{"compound": "IrNiSi2", "space_group": "Pmc21", "method": "r2SCAN meta-GGA", "density of states within about 0.2 eV of the Fermi level [states/eV per atom]": 0.317}
{"compound": "WNbS3Te", "space_group": "P3m1", "system": "+0.8% biaxial strain in the (0001) plane", "method": "r2SCAN meta-GGA", "density of states within about 0.2 eV of the Fermi level [states/eV per atom]": 0.810}
{"compound": "Pb₂HgSn₂Te₅", "space_group": "P4mm, tetragonal", "system": "at a pressure of 2 GPa", "method": "r²SCAN+rVV10", "density of states within about 0.2 eV of the Fermi level [states/eV per atom]": 0.266}
{"compound": "hcp Pd", "space_group": "P6₃/mmc, hexagonal", "system": "[11̄00], [0001] shear strain component = +4.5%", "method": "DFT (PBEsol)", "density of states within about 0.2 eV of the Fermi level [states/eV per atom]": 2.294, "mean Fermi velocity [10⁵ m/s]": 2.321, "energy relative to the unstrained cell [meV/atom]": 2.945, "shear stress [GPa]": 1.402}
{"compound": "Pt₂AgIn", "space_group": "P4/mmm, tetragonal", "method": "DFT (PBEsol)", "density of states within about 0.2 eV of the Fermi level [states/eV per atom]": 0.249, "mean Fermi velocity [10⁵ m/s]": 5.945, "shear modulus (Hill average) [GPa]": 63.80, "Young's modulus (Hill average) [GPa]": 171.8, "elastic constant C11 [GPa]": 245.4, "elastic constant C12 [GPa]": 146.9}
{"compound": "CsWN2F", "space_group": "P4/mmm", "method": "DFT-LDA", "density of states within about 0.2 eV of the Fermi level [states/eV per atom]": 0.393}
{"compound": "Ir₃Cu₅", "space_group": "Cmm2, orthorhombic", "system": "in the unit cell of Ir₃Co₅", "method": "PW91", "density of states within about 0.2 eV of the Fermi level [states/eV per atom]": 0.673}
{"compound": "VHfS₂Se₂", "system": "ultrathin sheet, isotropic in-plane strain of +1%", "method": "DFT-LDA", "density of states within about 0.2 eV of the Fermi level [states/eV per atom]": 0.595, "spin polarisation near the Fermi level [%]": 83.26, "largest spin moment on one atom [μB]": 1.032}
{"compound": "fcc Y", "space_group": "Fm3̄m, cubic", "method": "DFT (PBE)", "density of states within about 0.2 eV of the Fermi level [states/eV per atom]": 1.615, "mean Fermi velocity [10⁵ m/s]": 3.366, "shear modulus (Hill average) [GPa]": 22.56, "Young's modulus (Hill average) [GPa]": 56.79, "elastic constant C11 [GPa]": 57.66, "elastic constant C12 [GPa]": 29.98, "measured": "Y (P63/mmc): Young's modulus 66 GPa; Y (α, P63/mmc): shear modulus 25.5 GPa"}
{"compound": "ordered Zr₀.₅Ti₀.₅Si₂", "space_group": "Amm2, orthorhombic", "system": "+3% biaxial strain in (001), no Poisson relaxation", "method": "r2SCAN meta-GGA", "density of states within about 0.2 eV of the Fermi level [states/eV per atom]": 0.240}
{"compound": "PdCoOS", "space_group": "R3m, rhombohedral", "method": "DFT (PBEsol)", "remark": "doubtful", "density of states within about 0.2 eV of the Fermi level [states/eV per atom]": 0.427}
{"compound": "RuNi3Ge4", "space_group": "Pm", "method": "DFT (PBEsol)", "density of states within about 0.2 eV of the Fermi level [states/eV per atom]": 0.289}
{"compound": "ordered TiSi₀.₅Ge₀.₅", "space_group": "Pmmm, orthorhombic", "method": "WC", "density of states within about 0.2 eV of the Fermi level [states/eV per atom]": 0.578}
{"compound": "Ga₃N₂As", "space_group": "P3m1, trigonal", "system": "under biaxial strain of -0.5% in the (0001) plane", "method": "r2SCAN meta-GGA", "density of states within about 0.2 eV of the Fermi level [states/eV per atom]": 0.090, "energy relative to the unstrained cell [meV/atom]": 0.649, "mean in-plane stress, positive in tension [GPa]": -1.327}
{"compound": "LaNiAl", "space_group": "P6̄2m, hexagonal", "method": "DFT (PBE)", "density of states within about 0.2 eV of the Fermi level [states/eV per atom]": 0.742}
{"compound": "ordered Ga₀.₅Al₀.₅", "space_group": "R3̄m, rhombohedral", "system": "under biaxial strain of -2% in the (0001) plane", "method": "DFT (PBEsol)", "density of states within about 0.2 eV of the Fermi level [states/eV per atom]": 0.396}